r2SCAN+D3(BJ) predicts that rhombohedral HfSnPtSe₆ in R3, No. 146 (at a pressure of 4.5 GPa) (remark: without LO-TO splitting) has a highest zone-center phonon of 238 cm-1.
r²SCAN gives cubic Mn₃Pb in Fm-3m, No. 225 (remark: not the ground state; without LO-TO splitting) a highest zone-center phonon of 171 cm-1.
r²SCAN gives TaNi5 in Cmmm (remark: without LO-TO splitting) a highest zone-center phonon of 275 cm-1.
r²SCAN predicts that tetragonal Ag₂CdVTe₄ in I-42m, No. 121 (under uniaxial strain of -1.5% in the [001] direction) (remark: without LO-TO splitting) has a highest zone-center phonon of 263 cm-1.
GGA-PBEsol gives orthorhombic TiMo₂ in Cmmm, No. 65 (using the TiNb₂ cell parameters) (remark: without LO-TO splitting) a highest zone-center phonon of 223 cm-1.
PET-OMAD-S+D3(BJ) (machine-learned potential) gives AgTaCl6 in R-3 (+0.75% biaxial strain in the (0001) plane) (remark: without LO-TO splitting) a highest zone-center phonon of 373 cm-1.
PET-MAD-S 1.6 (machine-learned potential) gives trigonal SnGeSi₄ in P3m1, No. 156 (remark: without LO-TO splitting) a highest zone-center phonon of 497 cm-1.
GGA-PBEsol predicts that rhombohedral Hf₂TaV₃N₆ in R32, No. 155 (remark: without LO-TO splitting) has a highest zone-center phonon of 680 cm-1.
r²SCAN predicts that LaCo in R-3m (remark: without LO-TO splitting) has a highest zone-center phonon of 231 cm-1.
Stillinger-Weber (force field) predicts that tetragonal Hg₃Zn₄Te₇ in I-4m2, No. 119 (remark: without LO-TO splitting) has a highest zone-center phonon of 269 cm-1.
GGA-PBEsol predicts that trigonal AcCuTeO₆ in P312, No. 149 (remark: without LO-TO splitting) has a highest zone-center phonon of 681 cm-1.
SevenNet-l3i5+D3(BJ) (machine-learned potential) predicts that tetragonal Ga₂NAs in P-4m2, No. 115 (using the Ga₂NP cell parameters) (remark: without LO-TO splitting) has a highest zone-center phonon of 452 cm-1.
HISS predicts that rhombohedral Hf₂SnN in R-3m, No. 166 (remark: without LO-TO splitting) has a highest zone-center phonon of 559 cm-1.
PET-MAD-S 1.6 (machine-learned potential) predicts that AgYSn2 in P4/mmm (remark: without LO-TO splitting) has a highest zone-center phonon of 183 cm-1.
HSE gives hexagonal YSi₂ in P6/mmm, No. 191 (+1.6% axial strain along [0001] at fixed cross-section) (remark: without LO-TO splitting) a highest zone-center phonon of 417 cm-1.
HSE06+D3(BJ) predicts that orthorhombic InAsS₃ in Cmc2₁, No. 36 (remark: without LO-TO splitting) has a highest zone-center phonon of 363 cm-1.